Calculated properties

With r2SCAN+rVV10, we obtain for the (110) surface of LaCrSb3 (space group Pbcm) (ending in La over Sb, 2 Sb, Sb and LaSb) a work function φ of 4.03 eV.

With r2SCAN with HSE06 band edges, we obtain for a N atom occupying an O lattice site (N_O) in kotoite (Mg₃(BO₃)₂) (at (0.25, 0.68, 0), Wyckoff 4g, synthesis conditions most conducive to this defect) a formation energy ΔEf with the Fermi level at the center of the bandgap of 2.02 eV.

Calculations on a randomly mixed alloy of Sr₃Si₀.₇₅Ge₀.₂₅O (space group #62) with r2SCAN+rVV10 yield a volume of 25.4 A^3/atom.

Calculations on the (10-14) facet of Sc₁₆O₁₅ (space group #166) (Sc₈O₇ termination above Sc₈O₈) with r2SCAN yield a work function φ of 2.43 eV.

With r2SCAN, we obtain for the (0 0 1) facet of EuBi₂S₄ (space group #62) (S termination above BiS) a μ_loc (topmost Eu atoms) of 6.69 μB.

With r2SCAN, we obtain for a randomly mixed alloy of Ni₃Si₀.₂₅Ge₀.₇₅ (space group #221) an average Ni–Si nearest-neighbor distance of 2.46 Å and an average Ni–Ge nearest-neighbor distance of 2.49 Å.

Calculations on the (001) surface of BaMnP2O7 (space group P-1) (ending in BaO over PO2, from the bulk band edges) with HSE06 yield an EA of 0.47 eV.

Calculations on the neutral Al vacancy (V_Al) in Sr₁₃Al₆Si₈O (space group #12) (under Al-rich conditions, 4i site with fractional coordinates 0.07, 0, 0.31) with r2SCAN (remark: ends as Si on Al's site beside a vacancy of Si) yield a defect formation energy of 1.10 eV.

Calculations on a randomly mixed alloy of InNb₀.₅Ta₀.₅O₄ (space group #13) with r2SCAN yield an alloy formation energy relative to the end members of -0.1 meV/atom, a symmetric Margules parameter W of -0.001 eV per shared site, a mass per unit volume of 7.23 g/cc and a relative volume of mixing ΔV_mix/V_Vegard of 0.0 %.

With r2SCAN with HSE06 band edges, we obtain for Bi on Pb's site in pre-perovskite PbTiO3 (space group I4/m) (remark: further charges may be stable) a (0/+1) defect level above the top of the valence band of 3.34 eV and a (0/+1) defect level below the bottom of the conduction band of 0.18 eV.

With r2SCAN, we obtain for the (0 1 0) facet of Ba₃Al₁₀GeO₂₀ (space group #12) (2 O termination above 2 Al) a calculated surface gap of 3.79 eV.

Calculations on the (0 0 1) facet of Cd₂P₂O₇ (space group #2) (2 O termination above CdO, from the bulk band edges) with r2SCAN yield an EA of 4.53 eV.

With r2SCAN, we obtain for the (1 1 0) facet of AuBe5-type LuCu₅ (half a layer of Cu termination above LuCu₃) a surface energy of 1.73 J/m2.

With HSE06, we obtain for an In substitutional (In_Si) in c-Si a total magnetic moment in charge state 0 of 1 μB and a total magnetic moment in charge state -1 of 0 μB.

Calculations on a Pt interstitial (Ptᵢ) in PtS₂ (space group #166) with r2SCAN+rVV10 with HSE06 band edges yield a zero-phonon line for hole capture in charge state 0 of 1.16 eV, a Franck–Condon shift for hole capture at charge 0 of 0.07 eV, an emission peak energy for radiative hole capture in charge state 0 of 1.09 eV and a full width at half maximum of the emission band at 300 K for hole capture at charge 0 of 0.14 eV.

With r2SCAN+rVV10, we obtain for a randomly mixed alloy of Cr₀.₂₅Si₀.₇₅Se₂ (space group #14) an alloy formation energy relative to the end members of 10.0 meV/atom, a symmetric Margules parameter W of 0.160 eV per shared site, a total spin moment per atom of 0.17 Bohr magnetons per atom, a mass per unit volume of 3.96 g/cc and a relative volume of mixing ΔV_mix/V_Vegard of -0.2 %.

With r2SCAN with HSE06 band edges, we obtain for K on Ba's site in BaZn2(PO4)2 (space group P21/c) (remark: further charges may be stable) a zero-phonon energy for electron capture at a centre of charge 0 of 4.48 eV, a structural relaxation energy after a defect of charge 0 captures an electron of 1.28 eV, an average phonon energy ⟨ħω⟩ for electron trapping at a defect of charge 0 of 75 meV, a lower bound on the Huang–Rhys factor S for electron capture in charge state 0 of 17.0, a classical electron capture barrier for charge state 0 of 2.01 eV and a PL band maximum ħω_max for radiative capture of a CBM electron in charge state 0 of 3.20 eV.

With r2SCAN with HSE06 band edges, we obtain for the S vacancy (V_S) in tetragonal AgGaS₂ a (0/+2) defect level above the top of the valence band of 0.64 eV, a (0/+2) defect level below the bottom of the conduction band of 1.61 eV, a (-1/0) defect level above the top of the valence band of 1.79 eV, a (-1/0) defect level below the bottom of the conduction band of 0.46 eV, a (-2/-1) defect level above the top of the valence band of 2.24 eV and a (-2/-1) defect level below the bottom of the conduction band of 0.01 eV.

Calculations on the (1 -1 0) facet of RbSbBrF₃ (space group #2) (F termination above Sb) with r2SCAN yield a direction-averaged surface stress (tensile positive) of 0.2 N/m.

Calculations on the neutral Ca vacancy (V_Ca) in Ca₅Si₂N₆ (space group #12) (Ca-rich environment, lattice site 4h, frac. coords 0 0.24 0.5) with r2SCAN yield a defect formation energy of 5.07 eV.

Calculations on the (0 0 1) facet of Ba₂YAlO₅ (space group #14) (O termination above O and Ba, from the bulk band edges) with r2SCAN yield an EA of 1.04 eV.

With HSE06, we obtain for N diffusing interstitially in SiC (4H, neutral charge state, unpaired electrons: 1) (remark: this method missed its lab check) an energy barrier for diffusion within the (0 0 1) plane of 2.57 eV.

Calculations on Li on Sr's site in Sr2YSbO6 (space group P21/c) with HSE06 (remark: further charges may be stable) yield a (-1/+1) defect level above the top of the valence band of 0.68 eV and a (-1/+1) defect level below the bottom of the conduction band of 5.09 eV.

With r2SCAN, we obtain for the (1 0 1) facet of Ba₂TaO₅ (space group #62) (2 O termination above Ba) a surface energy of 0.58 J/m2.